Q: What does binary-encounter-Bethe (BEB) theory on Hartree-Fock orbitals with an ωB97M-V threshold give for gaseous Mo(CO)(N2) (name: carbonyl(dinitrogen)molybdenum) (remark: not checked against measurements; Hartree-Fock's electronic state may differ from DFT's; a ground state's spin is unsure)?
A: The total ionisation cross section σ_ion for 8 eV electrons is 0.262 Å², the total ionisation cross section σ_ion for 10 eV electrons is 0.834 Å², the total ionisation cross section σ_ion for 12 eV electrons is 1.68 Å², the total ionisation cross section σ_ion for 15 eV electrons is 2.82 Å², the total ionisation cross section σ_ion for 20 eV electrons is 4.75 Å² and the total ionisation cross section σ_ion for 30 eV electrons is 7.81 Å².

Task: estimate the binary-encounter-Bethe (BEB) theory on Hartree-Fock orbitals with an ωB97M-V threshold result for gaseous TiCl(OMe)2 (name: chlorodimethoxotitanium) (remark: not checked against measurements; Hartree-Fock's electronic state may differ from DFT's).
Answer: total ionisation cross section σ_ion for 8 eV electrons 0.0488 Å², total ionisation cross section σ_ion for 10 eV electrons 0.631 Å², total ionisation cross section σ_ion for 12 eV electrons 1.17 Å², total ionisation cross section σ_ion for 15 eV electrons 2.86 Å², total ionisation cross section σ_ion for 20 eV electrons 6.01 Å² and total ionisation cross section σ_ion for 30 eV electrons 10.8 Å²

Task: estimate the binary-encounter-Bethe (BEB) theory on Hartree-Fock orbitals with an ωB97M-V threshold result for gaseous GaEtCl (name: chloro(ethyl)gallium) (remark: not checked against measurements).
Answer: total ionisation cross section σ_ion for 8 eV electrons 0.0178 Å², total ionisation cross section σ_ion for 10 eV electrons 0.292 Å², total ionisation cross section σ_ion for 12 eV electrons 0.632 Å², total ionisation cross section σ_ion for 15 eV electrons 1.97 Å², total ionisation cross section σ_ion for 20 eV electrons 4.74 Å² and total ionisation cross section σ_ion for 30 eV electrons 8.41 Å²

Task: estimate the binary-encounter-Bethe (BEB) theory on Hartree-Fock orbitals with an ωB97M-V threshold result for gaseous Cu(nacnac)(NH3) (name: ammine(N,N'-dimethyl-2,4-pentanediiminato)copper) (remark: not checked against measurements; Hartree-Fock's electronic state may differ from DFT's).
Answer: total ionisation cross section σ_ion for 8 eV electrons 0.726 Å², total ionisation cross section σ_ion for 10 eV electrons 1.53 Å², total ionisation cross section σ_ion for 12 eV electrons 2.50 Å², total ionisation cross section σ_ion for 15 eV electrons 4.53 Å², total ionisation cross section σ_ion for 20 eV electrons 9.65 Å² and total ionisation cross section σ_ion for 30 eV electrons 17.8 Å²

Q: What does binary-encounter-Bethe (BEB) theory on Hartree-Fock orbitals with an ωB97M-V threshold give for gaseous Hf(MeCp)(NMe2)3 (name: tris(dimethylamido)(methylcyclopentadienyl)hafnium) (remark: not checked against measurements; Hartree-Fock's electronic state may differ from DFT's)?
A: The total ionisation cross section σ_ion for 8 eV electrons is 0.207 Å², the total ionisation cross section σ_ion for 10 eV electrons is 1.25 Å², the total ionisation cross section σ_ion for 12 eV electrons is 2.96 Å², the total ionisation cross section σ_ion for 15 eV electrons is 6.35 Å², the total ionisation cross section σ_ion for 20 eV electrons is 14.7 Å² and the total ionisation cross section σ_ion for 30 eV electrons is 27.5 Å².

Q: What does binary-encounter-Bethe (BEB) theory on Hartree-Fock orbitals with an ωB97M-V threshold give for gaseous Co(CO)3 (name: tricarbonylcobalt) (remark: not checked against measurements; Hartree-Fock's electronic state may differ from DFT's)?
A: The total ionisation cross section σ_ion for 8 eV electrons is 0.0508 Å², the total ionisation cross section σ_ion for 10 eV electrons is 0.394 Å², the total ionisation cross section σ_ion for 12 eV electrons is 0.710 Å², the total ionisation cross section σ_ion for 15 eV electrons is 1.14 Å², the total ionisation cross section σ_ion for 20 eV electrons is 2.36 Å² and the total ionisation cross section σ_ion for 30 eV electrons is 5.42 Å².

Q: What does binary-encounter-Bethe (BEB) theory on Hartree-Fock orbitals with an ωB97M-V threshold give for gaseous Mo(O)EtCl (name: chloro(ethyl)oxomolybdenum) (remark: not checked against measurements; Hartree-Fock's electronic state may differ from DFT's; a ground state's spin is unsure)?
A: The total ionisation cross section σ_ion for 8 eV electrons is 0.0419 Å², the total ionisation cross section σ_ion for 10 eV electrons is 0.420 Å², the total ionisation cross section σ_ion for 12 eV electrons is 0.880 Å², the total ionisation cross section σ_ion for 15 eV electrons is 2.18 Å², the total ionisation cross section σ_ion for 20 eV electrons is 5.25 Å² and the total ionisation cross section σ_ion for 30 eV electrons is 9.68 Å².

Q: What does binary-encounter-Bethe (BEB) theory on Hartree-Fock orbitals with an ωB97M-V threshold give for gaseous ZrCl(OEt) (name: chloro(ethoxo)zirconium) (remark: not checked against measurements; its ionization threshold is unsure; Hartree-Fock's electronic state may differ from DFT's; a ground state's spin is unsure)?
A: The total ionisation cross section σ_ion for 8 eV electrons is 0.367 Å², the total ionisation cross section σ_ion for 10 eV electrons is 0.953 Å², the total ionisation cross section σ_ion for 12 eV electrons is 1.50 Å², the total ionisation cross section σ_ion for 15 eV electrons is 3.23 Å², the total ionisation cross section σ_ion for 20 eV electrons is 6.41 Å² and the total ionisation cross section σ_ion for 30 eV electrons is 10.7 Å².

Task: estimate the binary-encounter-Bethe (BEB) theory on Hartree-Fock orbitals with an ωB97M-V threshold result for gaseous WBr (name: tungsten monobromide) (remark: not checked against measurements; its ionization threshold is unsure; Hartree-Fock's electronic state may differ from DFT's).
Answer: total ionisation cross section σ_ion for 8 eV electrons 0.00541 Å², total ionisation cross section σ_ion for 10 eV electrons 0.444 Å², total ionisation cross section σ_ion for 12 eV electrons 1.41 Å², total ionisation cross section σ_ion for 15 eV electrons 3.46 Å², total ionisation cross section σ_ion for 20 eV electrons 6.04 Å² and total ionisation cross section σ_ion for 30 eV electrons 8.75 Å²

Task: estimate the binary-encounter-Bethe (BEB) theory on Hartree-Fock orbitals with an ωB97M-V threshold result for gaseous Si(OMe)2(OiPr) (name: isopropoxodimethoxosilicon) (remark: not checked against measurements).
Answer: total ionisation cross section σ_ion for 8 eV electrons 0.0802 Å², total ionisation cross section σ_ion for 10 eV electrons 0.355 Å², total ionisation cross section σ_ion for 12 eV electrons 0.596 Å², total ionisation cross section σ_ion for 15 eV electrons 1.86 Å², total ionisation cross section σ_ion for 20 eV electrons 5.70 Å² and total ionisation cross section σ_ion for 30 eV electrons 12.3 Å²

Q: What does binary-encounter-Bethe (BEB) theory on Hartree-Fock orbitals with an ωB97M-V threshold give for gaseous Ru(PhEt)(dmbd) (name: (2,3-dimethylbutadiene)(ethylbenzene)ruthenium) (remark: not checked against measurements; Hartree-Fock's electronic state may differ from DFT's)?
A: The total ionisation cross section σ_ion for 8 eV electrons is 0.428 Å², the total ionisation cross section σ_ion for 10 eV electrons is 1.49 Å², the total ionisation cross section σ_ion for 12 eV electrons is 3.29 Å², the total ionisation cross section σ_ion for 15 eV electrons is 6.86 Å², the total ionisation cross section σ_ion for 20 eV electrons is 14.8 Å² and the total ionisation cross section σ_ion for 30 eV electrons is 26.6 Å².

Q: What does binary-encounter-Bethe (BEB) theory on Hartree-Fock orbitals with an ωB97M-V threshold give for gaseous GaH2(PH3) (name: dihydrido(phosphine)gallium) (remark: not checked against measurements)?
A: The total ionisation cross section σ_ion for 8 eV electrons is 0.348 Å², the total ionisation cross section σ_ion for 10 eV electrons is 0.838 Å², the total ionisation cross section σ_ion for 12 eV electrons is 1.42 Å², the total ionisation cross section σ_ion for 15 eV electrons is 2.58 Å², the total ionisation cross section σ_ion for 20 eV electrons is 4.65 Å² and the total ionisation cross section σ_ion for 30 eV electrons is 7.22 Å².